Simulation summary

thallium gold sulfide (Tl2Au4S3) (space group Pmmn), H_i⁰, 36-atom cell, from the pure elements | MS0 (remark: doubtful: it includes the strain energy of another functional's geometry) | ΔEf: 1.36 eV
(11-20) ordered Cd0.5Hg0.5Te surface (space group P3m1), 11.5 Å film | HLE17 | computed lowest direct band-gap energy E_dir: 1.331 eV
Nb-Cu-Al compound NbCuAl (space group I4mm), (110) facet, 8.1 Å film | r2SCAN+SOC | mean density of states in a window of roughly ±0.2 eV centred on EF: 0.517 states/eV per atom
BaZnGe, (11-20) film, about 9 Å thick, with Ca for the outermost Ba | DFT-PBEsol | WF: 3.85 eV
Zr4RuRh3 (space group Amm2) | DFT-HSE06 | mean density of states in a window of roughly ±0.4 eV centred on EF: 0.343 states/eV per atom
MnRhAsO (space group P4/nmm), neutral Rh vacancy, 32-atom cell, from the pure elements | DFT-HSE06 (remark: doubtful: it includes the strain energy of another functional's geometry) | ΔEf: 2.49 eV
scandium manganese arsenide (Sc6MnAs2), (10-10) surface slab, about 12 Å thick (on the ordered crystal's own axes), with La for the outermost Sc | DFT-r2SCAN | net magnetization: 0.01 Bohr magnetons per atom
Zr3TaWC5 (space group Cm), neutral Zr vacancy (site 2 of 3), 30-atom cell | vdW-DF-C09 | mean density of states in a window of roughly ±0.4 eV centred on EF: 0.345 states/eV per atom
La-Cd-Ga compound La2Cd3Ga2 (space group C2/m) | DFT-PBEsol | heat of formation: -0.43 eV atom⁻¹
HfS2Cl2 (space group C2/m), two-dimensional structure, 1 layer | DFT (LDA) | ionization energy: 6.36 eV
cobalt nickel arsenide (CoNiAs) (space group F-43m), (110) facet, 9.5 Å film | DFT-HSE06 | mean density of states in a window of roughly ±0.2 eV centred on EF: 0.351 states/eV per atom
zinc tin oxide (Zn3Sn5O8) (space group P4mm) | r2SCAN+rVV10 | volume: 16.3 Å^3/atom